Dy1 Rb2 Se4 Tm1 (P2/m) by r2SCAN+rVV10 → formation energy -2.0 eV atom⁻¹
Fe1 Ga3 Ni12 (P4/mmm) by r2SCAN → formation energy -0.2 eV atom⁻¹
Ca1 F6 Mo1 (C2/m) by r2SCAN+U → formation energy -3.3 eV atom⁻¹
Ag2 Ba3 Pd4 (C2/m) by r2SCAN → formation energy -0.4 eV atom⁻¹
Ag2 P1 Rb1 S1 Se3 (Cm) by r2SCAN+rVV10 → formation energy -0.5 eV atom⁻¹
Al2 La1 Ni4 Y2 (C2/m) by r2SCAN → formation energy -0.5 eV atom⁻¹
Br2 Cl2 Zr1 (P2/c) by r2SCAN+rVV10 → formation energy -1.9 eV atom⁻¹
Am1 O6 Pt1 Sr2 (P2<sub>1</sub>/c) by r2SCAN → formation energy -2.4 eV atom⁻¹
SrCuMn2Se4 (Cmcm) by r2SCAN → formation energy -1.0 eV atom⁻¹
Cl3 Eu1 In1 (Cmcm) by r2SCAN+rVV10 → formation energy -2.0 eV atom⁻¹
Ag3 Cd4 (Immm) by r2SCAN → formation energy -0.1 eV atom⁻¹
Cd1 F9 Hg2 K3 (P-3m1) by r2SCAN → formation energy -2.3 eV atom⁻¹